Calculated properties

| Crystal | Space group | Case | Functional | Result |
|---|---|---|---|---|
| hexagonal SrGa2As2 | P63/mmc | (10-10) slab | r2SCAN meta-GGA | specific surface energy 0.68 J m-2 |
| calcite-type AlBO3 | R-3c | - | PBE0 | static relative permittivity 8.2 |